Relaxed structures from a DFT study of interstitial H near the interface of HfO2 on GaAs(110)

They can include metastable forms and reference structures, such as a clean host or a free molecule. Learned potentials proposed many of the starting structures, and made any amorphous part.

A periodic cell (As48Ga48H5Hf39O78, charge -1), relaxed in HSE06:
218
Lattice="11.3358 0 0 0 12.0234 0 -0.0142 0.5917 27.5038" pbc="T T T"
Ga 8.158 2.33 0.116
Ga 8.681 10.294 0.22
As 1.308 0.051 0.295
As 6.864 4.484 0.274
Ga 8.366 6.451 0.401
Ga 2.8 2.037 0.463
As 1.218 3.973 0.458
Ga 2.755 10.108 0.573
As 1.384 8.059 0.73
Ga 2.547 5.92 0.896
H 6.805 7.644 1.603
Ga 5.85 0.139 2.18
As 9.747 2.155 2.188
Ga 11.269 0.161 2.322
As 4.291 2.077 2.415
Ga 11.144 4.13 2.423
Ga 5.628 4.156 2.412
As 9.787 6.234 2.428
As 4.387 10.141 2.378
As 9.822 10.179 2.424
As 4.207 6.107 2.619
Ga 5.671 8.051 2.612
Ga 11.217 8.197 2.634
As 7.049 0.148 4.349
Ga 8.476 2.134 4.307
As 1.376 0.152 4.364
Ga 2.833 2.139 4.394
As 1.335 4.128 4.389
As 7.062 4.139 4.413
Ga 2.864 10.193 4.36
Ga 8.43 6.175 4.473
As 1.408 8.191 4.528
Ga 8.45 10.184 4.463
Ga 2.743 6.132 4.55
As 7.043 8.18 4.606
As 9.891 2.144 6.343
Ga -0.001 0.156 6.424
Ga 5.637 0.16 6.355
As 4.208 2.156 6.438
Ga 11.308 4.143 6.41
Ga 5.641 4.152 6.426
As 9.904 6.161 6.441
As 4.201 10.195 6.432
As 4.226 6.162 6.51
Ga 5.615 8.193 6.549
Ga 11.316 8.178 6.516
As 9.907 10.18 6.458
Ga 8.479 2.159 8.352
As 1.422 4.17 8.389
As 7.055 4.161 8.44
Ga 8.479 6.171 8.444
As 7.068 12.17 8.356
Ga 2.817 2.151 8.463
Ga 2.833 6.172 8.517
As 1.414 8.168 8.506
As 7.064 8.189 8.516
Ga 2.797 10.202 8.45
Ga 8.509 10.178 8.481
As 1.373 12.193 8.482
As 9.944 2.194 10.334
Ga 5.648 12.178 10.344
Ga 0.036 4.187 10.377
Ga 5.611 4.167 10.444
As 9.905 6.164 10.446
As 4.215 2.145 10.481
As 4.241 6.198 10.533
Ga 0.029 8.136 10.528
Ga 5.626 8.229 10.492
As 4.171 10.209 10.475
As 9.969 10.153 10.498
Ga -0.004 12.202 10.543
As 7.269 12.176 12.198
Ga 8.475 2.276 12.257
As 1.503 4.164 12.341
As 7.007 4.192 12.45
Ga 8.371 6.209 12.363
As 7.009 8.226 12.487
Ga 8.562 10.115 12.503
Ga 2.722 10.212 12.505
Ga 2.896 2.126 12.588
As 1.44 8.112 12.568
As 1.343 12.232 12.645
Ga 2.954 6.138 12.65
Ga 5.688 12.1 13.943
As 9.996 2.339 14.205
Ga 11.317 4.493 14.172
As 9.665 6.243 14.41
Ga 11.18 8.193 14.43
As 4.154 10.242 14.415
Ga 5.621 8.243 14.533
As 4.346 2.058 14.562
Ga 5.684 4.168 14.553
Ga 11.117 12.238 14.647
As 9.793 10.193 14.682
As 4.263 6.184 14.754
H 8.951 2.402 15.296
O 1.137 5.038 15.466
O 6.496 11.701 15.608
H 6.571 8.454 15.759
O 7.017 4.143 15.978
O 0.413 8.018 16.315
O 0.094 0.744 16.518
Hf 4.383 11.949 16.625
Hf 8.334 5.634 16.755
Hf 1.597 6.259 16.833
O 8.67 7.902 17.228
O 9.071 3.83 17.308
Hf 10.251 9.077 17.34
Hf 7.239 11.621 17.404
O 3.096 1.218 17.466
O 5.876 1.213 17.477
O 6.544 6.313 17.465
O 2.769 10.781 17.498
Hf 6.944 2.882 17.646
O 8.546 1.326 17.725
Hf 10.403 2.35 17.675
O 2.924 4.932 17.716
O 3.274 7.5 17.652
O 5.392 10.53 17.756
O 8.993 10.672 17.828
O 5.119 3.806 17.895
O 0.282 5.569 18.085
Hf 4.663 5.957 18.067
Hf 1.315 12.211 18.065
O 1.095 2.478 18.212
Hf 3.231 3.035 18.397
Hf 3.742 9.312 18.494
O 0.1 10.432 18.652
O 8.748 5.965 18.752
Hf 7.444 7.577 18.964
O 10.836 0.942 19.142
O 10.652 7.963 19.056
O 5.309 7.768 19.273
O 7.267 11.786 19.507
Hf 9.334 11.723 19.62
O 7.189 3.243 19.68
O 10.428 3.457 19.675
Hf 10.577 5.967 19.664
O 2.196 9.106 19.858
O 7.717 9.281 19.907
O 1.969 0.699 19.983
O 4.38 2.172 20.042
O 4.944 5.265 20.024
O 2.278 3.757 20.055
O 4.286 10.331 20.232
Hf 0.741 2.419 20.445
Hf 0.206 9.179 20.367
Hf 6.33 10.477 20.719
O 7.279 6.812 20.85
O 8.945 1.263 21.003
Hf 8.804 3.406 20.958
Hf 5.556 3.48 20.986
O 0.726 6.403 21.033
O 10.152 10.603 21.073
O 9.449 5.291 21.246
Hf 3.52 0.632 21.254
Hf 5.302 6.825 21.329
O 3.334 7.091 21.492
Hf 2.296 5.164 21.569
O 5.449 12.119 21.628
O 10.117 8.054 21.677
Hf 3.171 9.196 21.761
O 5.366 8.847 21.96
O 0.148 1.305 22.086
O 0.892 3.711 22.093
O 7.24 4.345 22.139
O 1.183 8.936 22.202
O 4.14 4.302 22.253
O 7.566 10.855 22.402
O 2.889 1.937 22.543
O 3.035 11.111 22.517
Hf 8.224 6.266 22.614
O 5.925 2.336 22.733
Hf 9.265 9.577 22.756
Hf 9.66 0.911 22.914
O 9.319 3.009 22.89
Hf 0.277 7.266 23.055
O 5.944 6.55 23.249
O 7.825 8.245 23.306
O 1.781 5.845 23.38
Hf 6.231 12.306 23.442
O 10.035 6.101 23.643
Hf 0.947 2.424 23.738
O 10.083 11.156 23.794
O 3.515 8.979 23.895
Hf 4.209 3.021 23.962
Hf 5.924 8.708 24
O 7.9 1.165 24.075
Hf 7.606 3.214 24.051
O 10.402 8.638 24.165
O 5.49 10.633 24.28
O 4.531 0.929 24.453
O 7.825 5.355 24.515
O 10.74 1.451 24.624
Hf 3.357 11.266 24.554
O 1.776 12.508 24.603
O 3.975 5.035 24.75
O 2.416 3.208 24.842
O 0.173 4.235 24.902
O 5.901 3.592 25.012
O 1.103 7.34 25.133
Hf 5.738 5.699 25.208
Hf 2.014 5.221 25.314
O 1.225 9.946 25.304
Hf 9.826 5.126 25.398
Hf 0.091 11.658 25.358
O 5.101 7.642 25.472
Hf 2.912 8.4 25.718
O 8.801 3.402 25.818
Hf 10.983 8.588 26.055
O 3.583 10.242 26.37
O 9.923 6.821 26.526
O 3.087 6.562 26.569
As 7.493 9.026 26.627
O 10.265 10.448 26.592
H 3.843 2.709 26.808
H 6.186 9.207 27.333
As 7.02 0.743 27.475

A periodic cell (As48Ga48H4Hf39O78), relaxed in r2SCAN:
217
Lattice="11.3358 0 0 0 12.0234 0 -0.0142 0.5917 27.5038" pbc="T T T"
Ga 8.179 2.289 0.094
As 1.297 0.085 0.278
As 6.927 4.449 0.264
Ga 2.841 2.041 0.437
Ga 8.686 10.268 0.367
As 1.255 3.962 0.454
Ga 8.535 6.309 0.498
Ga 2.701 10.125 0.541
H 6.225 8.313 0.585
As 1.377 8.06 0.729
Ga 2.545 5.93 0.873
Ga 5.903 0.2 2.181
As 9.782 2.148 2.191
Ga 11.331 0.196 2.343
As 4.322 2.111 2.404
Ga 5.72 4.149 2.395
As 4.312 10.285 2.367
Ga 11.24 4.07 2.454
As 4.277 6.113 2.535
As 9.921 6.165 2.496
As 9.928 10.209 2.478
Ga 5.45 8.207 2.712
Ga 11.265 8.191 2.661
Ga 8.524 2.132 4.31
As 1.409 0.205 4.387
As 7.08 0.16 4.354
Ga 2.91 2.153 4.417
As 1.425 4.135 4.398
As 7.094 4.127 4.422
As 7.128 8.182 4.443
Ga 2.848 10.238 4.412
Ga 8.488 6.126 4.462
Ga 2.815 6.159 4.531
As 1.457 8.2 4.541
Ga 8.513 10.229 4.456
As 9.927 2.167 6.343
Ga 0.022 0.177 6.437
Ga 5.682 0.168 6.37
Ga 0.019 4.163 6.402
Ga 5.681 4.155 6.439
As 9.932 6.174 6.442
As 4.248 10.202 6.424
As 4.26 2.16 6.456
As 4.276 6.17 6.491
Ga 0.013 8.186 6.521
Ga 5.664 8.196 6.45
As 9.94 10.189 6.46
Ga 8.512 2.175 8.357
As 1.455 4.183 8.382
As 7.087 4.171 8.444
Ga 8.508 6.179 8.444
As 7.095 8.198 8.443
Ga 2.831 10.204 8.447
As 7.108 12.181 8.361
Ga 2.842 2.159 8.464
Ga 2.863 6.186 8.505
As 1.441 8.177 8.505
Ga 8.542 10.187 8.48
As 1.407 12.196 8.476
As 9.973 2.2 10.332
Ga 5.671 12.188 10.342
Ga 0.06 4.197 10.37
Ga 5.628 4.173 10.441
As 9.927 6.171 10.441
Ga 5.645 8.232 10.437
As 4.235 2.152 10.477
As 4.261 6.205 10.52
Ga 0.049 8.142 10.529
As 4.198 10.214 10.465
As 9.99 10.158 10.494
Ga 0.02 12.204 10.537
As 7.275 12.186 12.204
Ga 8.495 2.278 12.252
As 1.517 4.174 12.335
As 7.027 4.193 12.437
Ga 8.384 6.214 12.354
As 7.024 8.23 12.436
Ga 8.568 10.124 12.49
Ga 2.739 10.211 12.498
Ga 2.904 2.132 12.582
Ga 2.968 6.147 12.65
As 1.451 8.118 12.568
As 1.36 12.231 12.636
Ga 5.678 12.11 13.937
As 10.012 2.34 14.203
Ga 11.319 4.502 14.156
As 9.663 6.245 14.408
Ga 11.172 8.197 14.421
As 4.163 10.234 14.409
Ga 5.69 4.172 14.529
Ga 5.649 8.246 14.495
As 4.341 2.071 14.562
Ga 11.114 12.229 14.631
As 4.29 6.192 14.745
As 9.784 10.192 14.675
H 8.956 2.399 15.287
O 1.155 5.064 15.433
O 6.502 11.704 15.592
H 6.621 8.464 15.696
O 7.017 4.146 15.958
O 0.399 8.027 16.317
O 0.075 0.727 16.511
Hf 4.369 11.946 16.616
Hf 8.324 5.64 16.745
Hf 1.567 6.266 16.831
O 8.656 7.902 17.223
O 9.068 3.842 17.302
Hf 10.235 9.078 17.335
O 6.526 6.325 17.44
Hf 7.233 11.632 17.389
O 3.078 1.209 17.461
O 5.852 1.216 17.468
O 2.74 10.771 17.482
Hf 6.926 2.886 17.623
O 3.251 7.504 17.631
O 8.524 1.334 17.691
Hf 10.385 2.349 17.652
O 2.892 4.937 17.717
O 5.378 10.527 17.756
O 8.982 10.678 17.816
O 5.095 3.806 17.861
Hf 4.643 5.96 18.036
O 0.233 5.552 18.053
Hf 1.294 12.202 18.055
O 1.075 2.481 18.198
Hf 3.21 3.035 18.38
Hf 3.718 9.311 18.477
O 0.074 10.431 18.668
O 8.709 5.961 18.761
Hf 7.421 7.583 18.956
O 10.806 0.945 19.135
O 10.621 7.952 19.056
O 5.285 7.771 19.266
O 7.25 11.805 19.499
Hf 9.322 11.708 19.618
O 7.17 3.243 19.662
O 10.41 3.471 19.672
Hf 10.547 5.947 19.651
O 2.163 9.091 19.847
O 7.711 9.296 19.888
O 1.938 0.688 19.977
O 4.357 2.166 20.026
O 2.255 3.753 20.049
O 4.942 5.256 19.994
O 4.246 10.346 20.221
Hf 0.716 2.415 20.437
Hf 0.173 9.166 20.365
Hf 6.303 10.488 20.682
Hf 8.784 3.407 20.947
O 7.262 6.852 20.865
O 8.923 1.263 20.992
Hf 5.539 3.472 20.963
O 0.692 6.414 21.025
O 10.13 10.598 21.088
Hf 3.494 0.625 21.238
O 9.427 5.294 21.251
Hf 5.271 6.8 21.311
O 3.303 7.086 21.479
Hf 2.262 5.166 21.552
O 5.427 12.12 21.616
O 10.049 8.035 21.699
Hf 3.139 9.192 21.736
O 5.328 8.841 21.939
O 0.134 1.291 22.083
O 0.86 3.711 22.091
O 7.218 4.359 22.129
O 4.119 4.311 22.23
O 1.15 8.935 22.208
O 7.539 10.852 22.379
O 2.868 1.93 22.535
O 3.02 11.103 22.522
Hf 8.208 6.28 22.609
O 5.912 2.337 22.719
Hf 9.225 9.575 22.768
Hf 9.64 0.904 22.896
O 9.307 3.007 22.881
Hf 0.25 7.263 23.058
O 5.907 6.541 23.239
O 1.757 5.84 23.372
O 7.779 8.269 23.411
Hf 6.217 12.299 23.426
O 10.02 6.086 23.646
Hf 0.921 2.422 23.734
O 10.051 11.148 23.803
Hf 4.193 3.031 23.942
O 3.497 8.959 23.884
Hf 7.579 3.211 24.024
Hf 5.84 8.703 23.961
O 7.88 1.159 24.066
O 10.366 8.625 24.179
O 5.498 10.629 24.303
O 4.513 0.933 24.447
O 7.802 5.356 24.51
Hf 3.339 11.291 24.548
O 10.71 1.45 24.624
O 1.736 12.494 24.608
O 3.962 5.043 24.73
O 2.405 3.198 24.839
O 0.157 4.219 24.905
O 5.882 3.59 25.011
O 1.083 7.332 25.135
Hf 5.731 5.705 25.196
Hf 2.003 5.219 25.301
O 1.167 9.938 25.326
Hf 9.803 5.103 25.39
Hf 0.036 11.66 25.371
O 5.101 7.65 25.485
Hf 2.888 8.399 25.708
O 8.789 3.375 25.791
Hf 10.956 8.593 26.06
O 3.55 10.251 26.358
O 9.911 6.794 26.546
O 3.085 6.563 26.552
O 10.168 10.42 26.592
H 3.881 2.686 26.787
As 7.409 8.905 27.127
As 7.052 0.702 27.482

A periodic cell (As96Ga96H9Hf78O156, charge +1), relaxed in HSE06:
435
Lattice="11.3358 12.0234 0 -11.3358 12.0234 0 -0.0142 0.5917 27.5038" pbc="T T T"
Ga -3.123 14.285 0.097
Ga 8.214 14.304 0.095
As -10.062 12.139 0.281
As 1.249 12.127 0.301
As -4.435 16.387 0.28
As 6.9 16.397 0.282
As 1.303 4.022 0.422
Ga -8.491 14.082 0.423
Ga 2.833 14.063 0.431
As 1.331 16.055 0.436
Ga -2.639 10.367 0.47
Ga 8.686 10.382 0.455
Ga -2.826 6.16 0.626
As -3.999 8.311 0.648
Ga -8.675 10.148 0.57
Ga 2.652 10.15 0.561
Ga -2.824 18.166 0.627
As 1.288 8.076 0.719
As 7.351 8.306 0.652
As 1.281 20.1 0.723
Ga 2.598 6.011 0.779
Ga 2.625 18.048 0.794
As -1.52 2.179 2.189
Ga -5.483 12.2 2.193
Ga 5.843 12.211 2.159
As -1.521 14.188 2.189
Ga 0.066 0.267 2.378
Ga 5.627 8.21 2.408
As -7.022 10.237 2.367
As 4.304 10.248 2.369
Ga 0.02 12.243 2.399
As -7.037 14.13 2.413
As 4.301 14.14 2.417
Ga -5.673 16.174 2.398
Ga 5.662 16.197 2.404
Ga -0.025 4.089 2.459
As 4.29 6.169 2.485
Ga -5.63 8.235 2.501
Ga -0.015 16.087 2.459
As 4.321 18.23 2.497
As -1.314 22.282 2.502
As -1.382 6.138 2.563
As -1.378 10.245 2.552
As -1.375 18.146 2.561
Ga -0.083 8.199 2.7
Ga -0.061 20.197 2.723
As -4.26 12.169 4.349
As 7.039 12.272 4.347
Ga -2.809 14.132 4.301
Ga 8.526 14.245 4.301
As 1.464 4.149 4.41
Ga -8.448 10.248 4.402
Ga 2.862 10.237 4.403
As -9.892 12.242 4.428
As 1.432 12.234 4.428
Ga -8.405 14.189 4.447
Ga 2.924 14.175 4.448
As -4.274 16.096 4.422
As 1.472 16.171 4.411
As 7.07 16.202 4.422
Ga -2.855 6.168 4.508
Ga 2.846 6.184 4.488
As 6.894 7.876 4.49
As -4.231 8.197 4.498
H 7.889 9.038 4.477
Ga -2.833 10.21 4.507
Ga 8.812 10.691 4.518
Ga -2.824 18.031 4.507
Ga 2.873 18.197 4.487
As 1.468 8.209 4.556
As 1.495 20.232 4.558
As -1.405 2.193 6.342
As -1.405 14.2 6.339
Ga 0.035 4.185 6.404
As -7.077 10.206 6.434
As 4.249 10.215 6.433
Ga -5.638 12.191 6.379
Ga 5.688 12.199 6.413
Ga 0.041 16.186 6.403
Ga 0.073 0.235 6.482
As -1.395 6.185 6.47
As 4.253 6.153 6.502
Ga -5.657 8.202 6.483
Ga 0.02 8.196 6.538
As -1.388 10.2 6.491
Ga 0.025 12.208 6.459
As -7.062 14.182 6.483
As 4.275 14.192 6.481
Ga -5.652 16.175 6.463
Ga 5.687 16.193 6.458
As -1.393 18.196 6.474
As 4.283 18.206 6.491
Ga 0.043 20.197 6.519
Ga 5.606 8.186 6.566
As -1.33 22.248 6.553
As 1.453 4.182 8.395
As -4.216 12.185 8.37
As 7.12 12.203 8.385
Ga -2.814 14.201 8.36
Ga 8.524 14.222 8.366
As 1.464 16.211 8.389
Ga -2.822 6.193 8.468
Ga 2.853 6.182 8.523
As -4.237 8.207 8.477
As 1.449 8.186 8.519
As 7.109 8.204 8.486
Ga -8.492 10.21 8.452
Ga -2.786 10.189 8.508
Ga 2.833 10.216 8.462
Ga 8.53 10.207 8.531
As -9.904 12.214 8.518
As 1.409 12.206 8.496
Ga -8.475 14.198 8.491
Ga 2.848 14.186 8.483
As -4.242 16.199 8.46
As 7.093 16.21 8.459
Ga -2.822 18.2 8.473
Ga 2.872 18.213 8.504
As 1.447 20.208 8.517
As -1.358 2.21 10.343
Ga -5.655 12.192 10.349
As -1.356 14.23 10.337
Ga 0.062 4.205 10.382
Ga 5.672 12.197 10.362
Ga 0.068 16.223 10.375
As -1.402 6.179 10.459
As 4.266 6.212 10.532
Ga 0.055 8.147 10.54
Ga -5.683 8.239 10.462
Ga 5.648 8.24 10.471
As -7.133 10.222 10.476
As -1.337 10.164 10.515
As 4.202 10.224 10.479
As -7.086 14.183 10.498
As 4.24 14.184 10.493
Ga -5.701 16.204 10.456
Ga 5.63 16.205 10.451
As -1.401 18.198 10.46
As 4.264 18.238 10.528
Ga 0.055 20.167 10.539
As -1.336 22.188 10.518
Ga 0.023 12.21 10.554
Ga 0.023 24.239 10.56
As -4.049 12.189 12.207
As 7.287 12.191 12.211
As 1.53 4.175 12.337
Ga -2.837 14.306 12.255
Ga 8.494 14.311 12.259
As 1.528 16.199 12.335
Ga -2.95 6.219 12.365
As -4.304 16.222 12.448
As 7.027 16.224 12.446
Ga -2.949 18.24 12.366
As -4.308 8.236 12.463
As 7.03 8.235 12.465
Ga -2.762 10.124 12.505
Ga 8.572 10.125 12.51
Ga -8.597 10.213 12.501
Ga 2.735 10.212 12.506
As 1.456 8.117 12.575
As 1.364 12.235 12.649
Ga -8.426 14.158 12.593
Ga 2.907 14.157 12.593
As 1.456 20.142 12.573
Ga 2.974 6.149 12.663
As -9.97 12.235 12.65
Ga 2.974 18.172 12.657
Ga -5.653 12.106 13.934
Ga 5.681 12.106 13.936
As -1.316 2.349 14.202
Ga -0.004 4.506 14.156
As -1.316 14.371 14.201
Ga -0.005 16.528 14.155
As -1.662 6.248 14.409
Ga -0.155 8.203 14.425
As -7.173 10.239 14.41
As 4.163 10.238 14.412
As -1.661 18.272 14.409
Ga -0.154 20.226 14.424
Ga -5.689 8.252 14.515
Ga 5.648 8.253 14.518
Ga -5.641 16.188 14.537
Ga 5.691 16.189 14.536
Ga -0.213 12.238 14.635
Ga 11.124 12.24 14.634
As -6.985 14.088 14.566
As 4.349 14.088 14.565
As -1.54 10.201 14.682
As -1.538 22.225 14.681
As 4.3 6.189 14.758
As 4.296 18.214 14.755
H -2.363 14.433 15.294
H 8.975 14.432 15.296
O 1.157 5.064 15.438
O 1.156 17.085 15.437
O -4.861 11.692 15.604
O 6.475 11.693 15.604
H -4.731 8.472 15.733
H 6.609 8.474 15.733
O -4.32 16.158 15.966
O 7.014 16.159 15.965
O 0.401 8.031 16.317
O 0.401 20.055 16.315
O 0.079 0.743 16.513
O 0.08 12.768 16.514
Hf -6.969 11.95 16.619
Hf 4.367 11.951 16.62
Hf -3.013 5.624 16.736
Hf -3.011 17.648 16.737
Hf 1.567 6.27 16.829
Hf 1.568 18.292 16.827
O -2.679 7.901 17.213
O -2.677 19.922 17.213
O -2.283 3.827 17.311
Hf -1.103 9.075 17.332
O -2.281 15.85 17.312
Hf -1.102 21.097 17.333
O -4.807 6.31 17.438
Hf -4.109 11.621 17.389
Hf 7.227 11.622 17.388
O -4.805 18.333 17.439
O -8.603 10.777 17.482
O 2.734 10.778 17.482
O -8.259 13.237 17.466
O -5.479 13.23 17.471
O 3.077 13.238 17.468
O 5.856 13.23 17.472
Hf -0.951 2.345 17.647
O 3.238 7.505 17.634
Hf -0.949 14.368 17.648
Hf -4.414 14.9 17.628
Hf 6.921 14.901 17.628
O 3.237 19.528 17.634
O 2.893 4.934 17.708
O -2.805 13.344 17.699
O 8.53 13.344 17.698
O 2.892 16.957 17.709
O -5.97 10.529 17.775
O 5.367 10.529 17.775
O -2.365 10.665 17.815
O 8.971 10.664 17.813
O -6.244 15.82 17.866
O 5.091 15.82 17.866
Hf 4.636 5.955 18.013
Hf 4.635 17.979 18.014
O 0.241 5.562 18.057
Hf -10.039 12.218 18.06
Hf 1.297 12.218 18.061
O 0.241 17.586 18.057
O 1.078 2.479 18.207
O 1.078 14.504 18.209
Hf -8.13 15.063 18.385
Hf 3.204 15.064 18.387
Hf -7.637 9.316 18.475
Hf 3.7 9.316 18.474
O -2.618 5.964 18.738
O 0.055 10.442 18.675
O -2.617 17.987 18.74
O 0.053 22.465 18.677
Hf -3.915 7.579 18.926
Hf -3.914 19.601 18.927
O -0.52 0.955 19.13
O -0.708 7.959 19.058
O -0.52 12.98 19.132
O -0.707 19.981 19.059
O -6.061 7.764 19.233
O 5.276 7.765 19.233
O -4.08 11.8 19.492
O 7.257 11.799 19.491
Hf -0.79 5.95 19.644
Hf -2.009 11.717 19.594
Hf 9.329 11.715 19.593
Hf -0.789 17.972 19.645
O -0.92 3.476 19.674
O -4.182 15.254 19.665
O 7.153 15.254 19.665
O -0.919 15.502 19.678
O 2.15 9.094 19.864
O -3.664 9.282 19.88
O 7.674 9.282 19.881
O 2.149 21.117 19.865
O 2.247 3.765 20.05
O -9.402 12.718 19.986
O 1.933 12.719 19.988
O -7 14.18 20.047
O 4.335 14.181 20.049
O -6.431 17.266 19.989
O 4.904 17.266 19.991
O 2.247 15.79 20.052
O -7.131 10.371 20.217
O 4.205 10.371 20.217
Hf 0.718 2.425 20.433
Hf 0.159 9.178 20.372
Hf 0.718 14.45 20.436
Hf 0.158 21.201 20.373
Hf -5.061 10.491 20.649
Hf 6.276 10.491 20.648
O -4.091 6.826 20.825
O -4.091 18.849 20.825
Hf -2.561 3.404 20.928
Hf -2.561 15.428 20.93
O 0.666 6.385 21.049
O -2.398 13.289 20.976
O 8.937 13.287 20.974
Hf -5.813 15.49 20.97
Hf 5.523 15.49 20.971
O -1.218 10.615 21.082
O 0.665 18.407 21.052
O -1.217 22.639 21.084
O -1.936 5.296 21.227
Hf -7.846 12.625 21.244
Hf 3.491 12.625 21.244
O -1.937 17.32 21.229
Hf 5.257 6.818 21.251
Hf 5.257 18.842 21.252
O 3.287 7.077 21.451
O 3.287 19.1 21.454
Hf 2.268 5.17 21.562
O -5.915 12.115 21.614
O 5.422 12.115 21.613
Hf 2.268 17.193 21.567
O -1.284 8.058 21.68
Hf -8.219 9.172 21.74
Hf 3.118 9.173 21.739
O -1.284 20.081 21.681
O -6.054 8.838 21.883
O 5.282 8.838 21.882
O 0.161 1.295 22.084
O 0.902 3.698 22.115
O 0.162 13.319 22.086
O 0.904 15.721 22.121
O -4.123 16.361 22.118
O 7.215 16.36 22.117
O 1.137 8.927 22.228
O -7.234 16.298 22.25
O 1.136 20.949 22.231
O -3.814 10.853 22.345
O 7.524 10.854 22.343
O 4.103 16.299 22.253
Hf -3.166 6.264 22.578
O -8.28 11.068 22.564
O 3.057 11.068 22.564
O -8.446 13.892 22.597
O 2.893 13.891 22.599
Hf -3.167 18.287 22.579
Hf -2.143 9.585 22.737
O -5.409 14.345 22.717
O 5.928 14.345 22.717
Hf -2.145 21.607 22.737
O -2.024 2.995 22.854
Hf -1.668 12.932 22.868
Hf 9.667 12.93 22.864
O -2.024 15.021 22.856
Hf 0.195 7.254 23.054
Hf 0.194 19.275 23.056
O -5.464 6.515 23.177
O -5.467 18.54 23.178
O -3.594 8.271 23.334
O -3.596 20.295 23.332
O 1.776 5.904 23.379
Hf -5.079 12.276 23.405
Hf 6.257 12.276 23.404
O 1.776 17.928 23.384
O -1.354 6.067 23.617
O -1.354 18.088 23.619
Hf 0.954 2.414 23.739
Hf 0.957 14.433 23.744
O -1.31 11.151 23.795
O -1.31 23.173 23.797
Hf -5.529 8.655 23.911
Hf 5.803 8.656 23.911
O -7.81 8.849 23.949
O 3.529 8.846 23.948
O -3.428 13.166 24.044
O 7.909 13.166 24.045
Hf -7.115 15.063 23.966
Hf 4.222 15.063 23.968
Hf -3.748 15.209 24.005
Hf 7.589 15.209 24.003
O -1.085 8.607 24.178
O -1.09 20.629 24.18
O -5.799 10.608 24.307
O 5.539 10.608 24.307
O -3.527 5.321 24.477
O -6.746 12.976 24.489
O 4.592 12.976 24.49
O -3.53 17.346 24.477
O -0.616 1.448 24.609
Hf -7.915 11.375 24.554
Hf 3.419 11.378 24.554
O -0.616 13.472 24.612
O -9.619 12.425 24.669
O 1.718 12.431 24.672
O 2.421 3.219 24.84
O 4 5.044 24.784
O 2.423 15.243 24.844
O 4.002 17.067 24.79
O 0.18 4.234 24.888
O 0.181 16.258 24.9
O -5.42 15.567 25.016
O 5.918 15.565 25.017
O 0.876 7.282 25.165
Hf -5.526 17.711 25.183
Hf 5.813 17.71 25.185
O 0.873 19.305 25.17
Hf 2.026 5.253 25.277
O 0.953 9.871 25.34
Hf 2.026 17.276 25.284
O 0.946 21.892 25.346
Hf -1.522 5.093 25.369
Hf -0.035 11.67 25.392
Hf -1.525 17.114 25.37
Hf -0.035 23.695 25.389
O -5.648 7.624 25.557
O 5.694 7.627 25.56
Hf 2.542 8.539 25.665
Hf 2.542 20.563 25.665
O -2.521 3.379 25.788
O -2.524 15.402 25.787
Hf -0.608 8.574 26.077
Hf -0.61 20.596 26.077
O -7.93 10.31 26.314
O 3.412 10.313 26.313
O 3.101 6.769 26.418
O 3.099 18.797 26.423
O -1.6 6.782 26.567
O -1.33 10.431 26.596
O -1.603 18.803 26.572
O -1.338 22.456 26.603
H 3.894 14.629 26.794
H -7.429 14.671 26.788
H 6.454 8.842 26.946
H -4.914 8.841 26.957
As -4.3 12.722 27.498
As 7.038 12.736 27.484
